Simulation summary

Formula; Space group; Case; Theory; Ionisation energy [eV]
(100) ordered Cd0.2Zn0.8S0.8Se0.2 surface; #119; t_film = 7.8 Å; r2SCAN+D4; 6.10